DFT results

Rh$_{3}$Sn$_{4}$ (space group No. 12) by PBEsol → DOS within ~0.2 eV of E$_{F}$ 0.491 states/eV per atom, G$_{H}$ 41.59 GPa, VRH Young's modulus 112.4 GPa, ν$_{H}$ 0.351, longitudinal acoustic velocity (polycrystalline average) 4.370 km s⁻¹, polycrystalline transverse sound velocity 2.093 km s⁻¹
Y$_{5}$PtTe$_{4}$(110) surface (space group No. 139), 11.9 Å thick film by vdW-DF-cx → DOS within ~0.2 eV of E$_{F}$ 0.628 states/eV per atom
hcp Ag by BEEF-vdW → DOS within ~0.2 eV of E$_{F}$ 0.282 states/eV per atom, average v$_{F}$ 13.53 10⁵ m/s
Sc$_{2}$PAs(11$\bar{2}$0) surface (space group No. 194), 9.4 Å thick film by AM05 → DOS within ~0.2 eV of E$_{F}$ 0.329 states/eV per atom
SrCuZn$_{3}$ (space group No. 63) by optPBE-vdW → DOS within ~0.2 eV of E$_{F}$ 0.571 states/eV per atom
LaYGe$_{3}$(001) surface (space group No. 63), 8.0 Å thick film by PBEsol (remark: doubtful) → DOS within ~0.2 eV of E$_{F}$ 0.617 states/eV per atom
Mg2FeGa3 (space group Cmcm), (010) surface, 8.5 Å film by PBEsol → DOS within ~0.2 eV of E$_{F}$ 0.551 states/eV per atom, largest single-site spin moment (m$_{max}$) 2.055 μ_B
Zr$_{2}$V$_{3}$Ru(10$\bar{1}$0) surface (space group No. 194), 4.5 Å thick film by SG4 → DOS within ~0.2 eV of E$_{F}$ 1.570 states/eV per atom
Sc$_{3}$Ga$_{4}$Ge$_{2}$(10$\bar{1}$0) surface (space group No. 189), 5.9 Å thick film by HSE06 → DOS within ~0.2 eV of E$_{F}$ 0.372 states/eV per atom
Zr$_{8}$N$_{3}$O$_{2}$(110) surface (space group No. 12), 5.5 Å thick film by WC → DOS within ~0.2 eV of E$_{F}$ 0.874 states/eV per atom
CoIn (space group No. 191) by r2SCAN → DOS within ~0.2 eV of E$_{F}$ 0.523 states/eV per atom, spin polarisation of the electronic states near the Fermi level -55.72 %, largest single-site spin moment (m$_{max}$) 1.726 μ_B
CrPtNi3 (space group C2/m) by WC → DOS within ~0.2 eV of E$_{F}$ 1.544 states/eV per atom
VCoSi(11$\bar{2}$0) surface (space group No. 186), 3.9 Å thick film by PBEsol → DOS within ~0.2 eV of E$_{F}$ 1.049 states/eV per atom
Ru$_{5}$Rh(11$\bar{2}$0) surface (space group No. 187), 6.7 Å thick film by PBEsol → DOS within ~0.2 eV of E$_{F}$ 1.375 states/eV per atom
Hf$_{2}$CoAu (space group No. 11) by PBEsol → DOS within ~0.2 eV of E$_{F}$ 0.574 states/eV per atom, G$_{H}$ 44.93 GPa, VRH Young's modulus 123.1 GPa, ν$_{H}$ 0.370, longitudinal acoustic velocity (polycrystalline average) 3.862 km s⁻¹, polycrystalline transverse sound velocity 1.755 km s⁻¹
CaSn2, (10-10) film, about 12 Å thick, with Ga for the outermost Sn by PBEsol (remark: doubtful) → DOS within ~0.2 eV of E$_{F}$ 0.384 states/eV per atom
BaSr$_{2}$In$_{3}$, slab model of the (101) surface, thickness ≈ 8 Å, indexed as {310} in the underlying cubic cell, Ga substituted for the outermost In by PBEsol → DOS within ~0.2 eV of E$_{F}$ 0.697 states/eV per atom
SrIn$_{5}$(10$\bar{1}$0) surface (space group No. 191), 9.0 Å thick film by LDA → DOS within ~0.2 eV of E$_{F}$ 0.441 states/eV per atom
Zr6AlAs2, (10-10) film, about 13 Å thick (on the ordered crystal's own axes), with Ti for the outermost Zr by HSE06 → DOS within ~0.2 eV of E$_{F}$ 0.374 states/eV per atom, spin polarisation of the electronic states near the Fermi level 0.28 %, largest single-site spin moment (m$_{max}$) 1.333 μ_B
HfCo$_{2}$Al$_{5}$(100) surface (space group No. 139), 3.9 Å thick film by PBEsol → DOS within ~0.2 eV of E$_{F}$ 1.163 states/eV per atom
CrP, (100) film, about 9 Å thick, with V for the outermost Cr by r2SCAN (remark: doubtful) → DOS within ~0.2 eV of E$_{F}$ 0.404 states/eV per atom, spin polarisation of the electronic states near the Fermi level 12.38 %, largest single-site spin moment (m$_{max}$) 1.765 μ_B
BaMg$_{3}$(110) surface (space group No. 225), 5.5 Å thick film by r2SCAN (remark: doubtful) → DOS within ~0.2 eV of E$_{F}$ 0.887 states/eV per atom
Ca$_{2}$Pd$_{2}$Bi, slab model of the (100) surface, with a thickness of about 8 Å, orientation given in the ordered crystal's own axes by rev-vdW-DF2 (remark: doubtful) → DOS within ~0.2 eV of E$_{F}$ 0.402 states/eV per atom
Sn5Se5S (space group C2/m), (100) surface, 12.2 Å film by HSE12s → DOS within ~0.2 eV of E$_{F}$ 0.422 states/eV per atom
Ir$_{2}$In$_{3}$ (space group No. 164) by WC → DOS within ~0.2 eV of E$_{F}$ 0.611 states/eV per atom
Zr$_{2}$NiAsP(11$\bar{2}$0) surface (space group No. 194), 7.6 Å thick film by r2SCAN+rVV10 → DOS within ~0.2 eV of E$_{F}$ 0.638 states/eV per atom
Y4RuCu2Zn (space group R-3m), (11-20) surface, 12.2 Å film by r2SCAN → DOS within ~0.2 eV of E$_{F}$ 0.676 states/eV per atom
Nb2FeGa3 (space group P63/mmc), (10-10) surface, 8.7 Å film by HISS → DOS within ~0.2 eV of E$_{F}$ 0.286 states/eV per atom, spin polarisation of the electronic states near the Fermi level -5.54 %
Sc2Pt4AlSi (space group Amm2) by r2SCAN+SOC → DOS within ~0.2 eV of E$_{F}$ 0.289 states/eV per atom
BaAuGe, slab model of the (11$\bar{2}$0) surface, slab thickness of about 9 Å, indexed in the ordered cell, Ba atoms nearest the surface replaced with La by HSE06 → DOS within ~0.2 eV of E$_{F}$ 0.498 states/eV per atom
WRuNiSi3 (space group R3m), (11-20) surface, 3.9 Å film by r2SCAN+rVV10 → DOS within ~0.2 eV of E$_{F}$ 0.619 states/eV per atom
Zr$_{6}$C$_{5}$O(010) surface (space group No. 12), 9.9 Å thick film by HSE06 → DOS within ~0.2 eV of E$_{F}$ 0.295 states/eV per atom